Computed values

Crystal; Symmetry; Case; Theory; Remark; Result
HfTiO4; Cm; -1% uniaxial strain along [010]; DFT-PBE; -; "largest O–ligand distance in the first coordination shell 2.357 Å; mean transverse normal strain 0.273 %"
NbO2; C2/m; -1.5% uniaxial strain along [001]; DFT-PBE; -; "largest O–ligand distance in the first coordination shell 2.131 Å; mean transverse normal strain 0.422 %"
Ca3MnO4; C2/m; -0.5% biaxial strain in the (010) plane; DFT-PBEsol; -; "largest O–ligand distance in the first coordination shell 2.392 Å; strain component in the direction normal to (010) 0.355 %"
O4SiTi; P2, monoclinic; -3.6% [010] uniaxial strain; DFT (r2SCAN); -; "largest O–ligand distance in the first coordination shell 1.816 Å; mean transverse normal strain 0.088 %"
ordered Cd0.5Zn0.5O; Pmc2_1, orthorhombic; -; DFT-PBE; -; largest O–ligand distance in the first coordination shell 2.245 Å
OS3Zn4; Cm, monoclinic; biaxial ε_∥ = -2.4%, (010) plane; DFT-PBEsol; -; "largest O–ligand distance in the first coordination shell 2.115 Å; strain component in the direction normal to (010) 2.413 %"
O5TiW; Amm2, orthorhombic; -; DFT (LDA); -; largest O–ligand distance in the first coordination shell 1.993 Å
perovskite LaO3Sc; -; +3% [100] uniaxial strain; DFT-PBEsol; -; "largest O–ligand distance in the first coordination shell 2.507 Å; mean transverse normal strain -0.859 %"
Ta2O5; Cm; -; DFT (r2SCAN); doubtful: the result may have an error that comes from the set-up or the analysis; largest O–ligand distance in the first coordination shell 2.418 Å
HfZrO4; Pc; -2% biaxial strain in the (100) plane; DFT (LDA); -; "largest O–ligand distance in the first coordination shell 2.199 Å; strain component in the direction normal to (100) 1.468 %"
ordered Mg0.875Zn0.125O; Cmmm, orthorhombic; -; DFT (LDA); -; largest O–ligand distance in the first coordination shell 2.113 Å
Ag2O7P2Pd; C2/c, monoclinic; biaxial ε_∥ = -2%, (010) plane; DFT-PBE; -; "largest O–ligand distance in the first coordination shell 1.622 Å; strain component in the direction normal to (010) 3.726 %"
monoclinic ZrO2; P21/c; +1% biaxial strain in the (001) plane; DFT-PBEsol; -; "largest O–ligand distance in the first coordination shell 2.269 Å; strain component in the direction normal to (001) -0.926 %"
ordered Mg0.5Zn0.5O; Cm, monoclinic; +0.75% [100] uniaxial strain; DFT-PBE; -; "largest O–ligand distance in the first coordination shell 2.026 Å; mean transverse normal strain -0.240 %"
KLaO6Zr2; Pmma, orthorhombic; biaxial ε_∥ = -1.5%, (001) plane; DFT-PBE; -; "largest O–ligand distance in the first coordination shell 2.402 Å; strain component in the direction normal to (001) 1.033 %"
HMnO2; P2_1/c, monoclinic; +1.5% [100] uniaxial strain; DFT (LDA); -; "largest O–ligand distance in the first coordination shell 1.247 Å; mean transverse normal strain -0.473 %"